Calculated properties

1. zinc-blende BAs, antimony at the boron position: DD-RSH-CAM emission width at 300 K (hole capture at charge +1) 0.17 eV
2. monomeric trimethylaluminum on bare InP(110), non-dissociative adsorption, θ = 0.68 nm⁻²: r2SCAN+rVV10 (remark: this method missed its lab check) adsorption energy (against half a free Al2Me6 molecule) -0.89 eV
3. low-density a-InGaZnO4 (ρ = 4.75 g/cm³), H atom (neighbours Ga at 1.82 Å (which has 3 O); nearest O at 2.50 and 2.68 Å; H at 0.884 Å) at an O vacancy holding two H (charge +1; as H2; the missing O was bonded to 2 In, 1 Ga and 1 Zn; nearest metals Zn at 2.2 Å, Ga at 2.3 Å, In at 2.6 Å, In at 2.6 Å and Ga at 3.2 Å): HSE06 on r2SCAN geometries (remark: a learned potential made the glass; this form is never the stable one in HSE06) net s spin on the atom (in its PAW sphere) 0.017 electrons
4. SiHCl adsorbed on Rh(211): r2SCAN+rVV10//rev-vdW-DF2 (remark: the same calculation in rev-vdW-DF2 missed its lab check; some starts fell apart, so it may be short-lived; the slab's lower magnetic state isn't used) formation energy (against SiH4(g), HCl(g) and H2(g)) -3.40 eV
5. gas-phase reaction B(vinyl)Cl2 → BHCl2 + C2H2: PBE0-D3(BJ) (remark: not checked against measurements) reaction enthalpy at 298 K 226.3 kJ/mol, reaction entropy at 298 K and 1 bar 141 J/(mol K)
6. cubic diamond (C), fluorine at a substitutional site, net charge +1 per defect, number density 1 x 10^20/cm^3, scattering by free charge carriers excluded: HSE06 (partly with r2SCAN force constants) + T-matrix and Boltzmann transport (remark: the same calculation in r2SCAN missed its lab check on dopants that give free carriers; from a small supercell, whose images affect the defect strongly) mean phonon-defect scattering rate from the mass change alone (4 THz) 0.014 ns⁻¹, mean phonon-defect scattering rate from the mass change alone (6 THz) 0.078 ns⁻¹, mean phonon-defect scattering rate from the mass change alone (8 THz) 0.28 ns⁻¹, mean phonon-defect scattering rate from the mass change alone (12 THz) 2.2 ns⁻¹, mean phonon-defect scattering rate from the mass change alone (16 THz) 15 ns⁻¹, mean phonon-defect scattering rate from the mass change alone (24 THz) 25 ns⁻¹
7. vitreous HfSiO4, reaction Si-O + H2 → Si-H + H-O of one molecule with one Si-O bond, one site chosen for a low-lying TS, bond length 1.59 Å, attacked Si neighbors: 4 O, leaving O neighbors: 1 Si + 1 Hf, Si–O–Hf angle: 103°: r2SCAN+rVV10 (remark: a learned potential made the glass; other bonds change too; the attacked bond doesn't fully break) zero-point correction to the reaction energy (from the free gas and the empty glass) 0.27 eV
8. one Cl dopant at a first-layer Pd lattice site of the Pd(111) slab, Cl displaced from the lattice site after relaxation: r2SCAN+rVV10 on rescaled rev-vdW-DF2 geometries (remark: the same calculation in rev-vdW-DF2 missed its lab check on pure metals) substitution energy (Cl taken from gaseous HCl minus ½ H2, Pd returned to solid Pd) -0.23 eV, segregation energy (from the like site 4.5 Å deep, negative if this site is favored) -2.35 eV
9. amorphous Ga-Zn-O with Ga:Zn = 1:1, Zn atom (bonded to 5 O at 1.95 to 2.23 Å), non-defective cell, melt-quench realization 1: HSE06 on r2SCAN geometries (remark: such values missed their lab check; a learned potential made the glass) quadrupole coupling C_Q of ⁶⁷Zn 13.7 MHz
10. rutile TiO2 with 4 Ti replaced by Sc and 4 by Ta in a supercell of 8 formula units, lowest arrangement found, stress-free, space group P-421m, the ideal rutile cell's axes a ≤ b, single domain at 0 K and fixed strain: r2SCAN+rVV10 with PBEsol's Born charges and ε∞ (remark: this method missed its lab check; undoped rutile TiO2 comes out much too soft) permittivity between fields of ±1 MV/cm (along b) 35.6, polarization induced by 1 MV/cm (along b) 3.06 μC/cm², energy density stored at 1 MV/cm (along b) 1.53 J/cm³
11. wurtzite Al0.67Sc0.33N with La on 16.7% of the cation sites, (0001) film at +1% biaxial strain, one quasi-random Al24Sc16La8N48 cell: r2SCAN+rVV10 density 4.145 g/cm³, effective polar phonon frequency (perpendicular to c) 465 cm-1, effective polar phonon frequency (along c) 399 cm-1
12. amorphous In-Zn-O with In:Zn = 2:1, O atom (neighbours In at 2.12 Å (which has 6 O), In at 2.14 Å (3 O), Zn at 2.15 Å (4 O), In at 2.20 Å (5 O); 2.47 Å from the defect) at an O vacancy holding one H (charge 0; as H on metal; the missing O was bonded to 3 In; nearest metals In at 2.0 Å, In at 2.0 Å, In at 2.7 Å, In at 3.4 Å and In at 3.5 Å): LAK on r2SCAN geometries (remark: not checked against measurements; a learned potential made the glass; it may ionize in a larger cell; this form is never the stable one in HSE06) isotropic ¹⁷O hyperfine coupling -31.0 MHz, principal ¹⁷O hyperfine value (smallest in size) -23.5 MHz, principal ¹⁷O hyperfine value (middle in size) -23.7 MHz, principal ¹⁷O hyperfine value (largest in size) -45.9 MHz
13. Si(110) covered with hydrogen except at the reacting site, band of the bend of SiH bonded to three Si (4 modes per cell) at the reacting site before the step PH3(g) → PH2* + H* (at two bonded surface atoms (bare Si and bare Si)), 1.3 nm² per periodic cell: rev-vdW-DF2 harmonic wavenumber (intensity-weighted mean) 603 cm-1
14. BF* dissociation to B* and F* on the Mo(111) surface: optB88-vdW//rev-vdW-DF2 (remark: not checked against measurements) reaction energy (each species adsorbed separately) -0.16 eV
15. α-cristobalite SiO2(101) surface with a single-silanol density of 4.9 nm⁻², reaction O-Si(OEt)3* + H2O → O-Si(OH)(OEt)2* + EtOH (co-reactant's ligand exchange; following O-H* + Si(OEt)4 → O-Si(OEt)3* + EtOH; the grafted Si is bonded to one O of the surface), in-plane supercell area 1.63 nm²: HSE06-D3(BJ)//r2SCAN+rVV10 (remark: not checked against measurements) adsorption energy before reaction (negative if bound) -0.74 eV, reaction energy (from the separated reactants to the separated products) 0.29 eV, reaction energy (from the separated reactants to the separated products, at the best site found) 0.12 eV, reaction energy (from the separated reactants to the adsorbed products, before desorption) 0.00 eV, desorption energy of the gaseous product 0.29 eV
16. antipolar orthorhombic (Pbca) Hf0.5Zr0.5O2 doped with 6.25 cat.% Y, charge-compensated by oxygen vacancies on 1.56% of the O sites, coherent with the (001) plane of the polar phase at +1% biaxial strain, in its own most stable orientation, one SQS supercell (Hf15Zr15Y2O63): HSE06 on r2SCAN+rVV10 geometries (remark: not checked against measurements) theoretical band gap (counting any defect levels) 5.07 eV
17. nitrogen substituting for oxygen in amorphous indium gallium zinc oxide (In:Ga:Zn = 4:1:1), O site originally coordinated by Ga (1.82 Å) and two In (2.11 and 2.17 Å): DFT-r2SCAN (remark: a learned potential made the glass; not checked against measurements, and a related check on crystals missed; a single hole may be bound too weakly; one site in one model) transition level below conduction band (+1/0) 0.75 eV, transition level below conduction band (0/-1) 0.10 eV, transition level above valence band (+1/0) 0.47 eV, transition level above valence band (0/-1) 1.12 eV
18. dissociative electron attachment to gas-phase SiClI3 yielding I⁻ and SiClI2: ωB97M-V//ωB97X-D3(BJ) (remark: not checked against measurements) thermochemical threshold energy at 0 K -0.06 eV
19. bare RuAl(110), surface Al atom (bonded to 6 Ru and 3 Al, and to F of the adsorbate; 0.1 Å above the adsorbate-free surface's top heavy atom) beside adsorbed atomic F, coverage 1.00 per nm²: RPBE ΔSCF on r2SCAN+rVV10 geometries (remark: its lab check passed, but had no case like this; its calibration, in a metal, may not carry over) core-level Al 2p3/2 binding energy (from the Fermi level, calibrated to one measured line) 72.38 eV
20. elementary step CFO* + * → CO* + F* on Ir(211): r2SCAN+rVV10//rev-vdW-DF2 (remark: not checked against measurements) reaction energy (each species adsorbed separately) -1.13 eV
21. a shorted capacitor of wurtzite AlN (0001) between IrO2-ended SrIrO3(001) electrodes, 8 cation planes thick, cubic perovskite SrIrO3 strained to fit the film, single domain: HSE06 band edges on the r2SCAN+rVV10 line-up (remark: this method missed its lab check; an electrode reconstructed; an interface reacted) electron barrier (interface that the polarization points away from) 3.52 eV, electron barrier (interface that the polarization points toward) 3.03 eV, hole barrier (interface that the polarization points away from) 2.13 eV, hole barrier (interface that the polarization points toward) 2.62 eV
22. (01-12) surface of α-AlF3 at its pentacoordinate site, top Al atom (originally bonded to 5 F) carrying 2 py (py = pyridine), 1.92 nm² slab cell: r2SCAN+rVV10 (remark: a state may be metastable) Bader charge of the Al atom 2.63 e, total Bader charge of the ligands 0.12 e, outward displacement of the Al atom 1.12 Å, length of the Al atom's shortest bond to the surface 1.78 Å, number of the Al atom's remaining bonds to the surface 4
23. Al0.67Sc0.33N (wurtzite), B content 16.7% of cation sites, (0001) film, -3% biaxial strain, one Al24Sc16B8N48 SQS, single-domain: DFT-r2SCAN (remark: not checked against measurements) piezoelectric constant e33 1.17 C/m², piezoelectric constant e31 -0.82 C/m², piezoelectric constant e15 -0.40 C/m², piezoelectric constant e31,f of a clamped film -1.39 C/m²
24. cubic In2O3, scandium at the indium position, In site in a shell of 6 O, mean radius 2.19 Å, charge states +1 and 0 with net moments of 1 μB and 0 μB respectively: DFT-HSE06 mass-weighted displacement ΔQ between the charge states (+1/0) 2.72 amu^½ Å, largest displacement of an atom between the charge states (+1/0) 0.20 Å
25. a-InGaZnO (In:Ga:Zn = 2:1:1), In atom (neighbours O at 2.01, 2.07, 2.07 and 2.25 Å; nearest metal Zn at 3.16 Å; 2.31 Å from the defect) at an O vacancy (charge +1; the missing O was bonded to 1 In, 1 Ga and 1 Zn; nearest metals Ga at 1.6 Å, In at 2.3 Å, Zn at 2.6 Å, Ga at 3.4 Å and Zn at 3.5 Å): LAK on r2SCAN geometries (remark: a learned potential made the glass; this form is never the stable one in HSE06) net s spin on the atom (in its PAW sphere) 0.006 electrons, net p spin on the atom (in its PAW sphere) 0.017 electrons, net d spin on the atom (in its PAW sphere) 0.011 electrons
26. the gas-phase dissociation Co(allyl)(CO)⁺ → Co(allyl)⁺ + CO: ωB97M-V//ωB97X-D3(BJ) (remark: not checked against measurements; spin-contaminated) dissociation energy at 0 K 1.51 eV
27. the gas-phase ion-pair formation e⁻ + GaBr3(thf) → GaBr2(thf)⁺ + Br⁻ + e⁻, thf: tetrahydrofuran: PBE0-D3(BJ)//ωB97X-D3(BJ) (remark: not checked against measurements) thermochemical threshold energy at 0 K 6.76 eV
28. Si0.5Ge0.5(100)-(2×1), with one H on each dimer atom, surface Si atom (bonded to 3 Ge, and to C of the adsorbate; level with the adsorbate-free surface's top heavy atom) beside reacted CH2 (turned into CH3 (with H from the slab, on Si)), coverage 0.82 per nm²: r2SCAN on r2SCAN+rVV10 geometries (remark: one random arrangement of the alloy; other products may be lower) Bader charge of Si (ground state) 1.07 e, Bader charge of Si (with the core hole, counting its charge) 0.01 e
29. an isolated pair of neutral Ti and W atoms, lowest electronic state found, head-on collision, by centre-of-mass energy: scalar-relativistic ωB97M-V (remark: not checked against measurements; lacks spin-orbit coupling, which matters here) distance of closest approach (at 1 eV) 1.658 Å, distance of closest approach (at 3 eV) 1.583 Å, distance of closest approach (at 10 eV) 1.442 Å, distance of closest approach (at 30 eV) 1.267 Å, distance of closest approach (at 100 eV) 1.044 Å
30. monoclinic ordered Sc0.125Al0.875N (Cm, No. 8), tantalum at the aluminum position, ordered compound, not a random alloy, Wyckoff site 2a, 4 × N at d_avg = 1.91 Å: DD-RSH-CAM emission width at 300 K (hole capture at charge +1) 0.65 eV
31. 180° domain wall on the (010) plane of Pca2_1 HfO2, locally Pbca wall with reversed tetragonal pattern and polar layers in register, biaxial strain +1% across the polar axis: r2SCAN+rVV10 (remark: not checked against measurements) wall energy -16.9 mJ/m², barrier for the whole wall to move one step (with oxygen crossing the cation plane) 248.1 mJ/m², change in polarization across the wall (with oxygen crossing the cation plane) 138.1 μC/cm², expansion across the wall -3 pm
32. the gas-phase reaction BBr3(OMe2) → BBr3 + Me2O: ωB97M-V//PBE0-D3(BJ) (remark: this method missed its lab check) bond dissociation enthalpy at 298 K 60.0 kJ/mol, Gibbs energy of reaction at 298 K and 1 bar 11 kJ/mol, Gibbs energy of reaction at 500 K and 1 bar -23 kJ/mol, Gibbs energy of reaction at 700 K and 1 bar -55 kJ/mol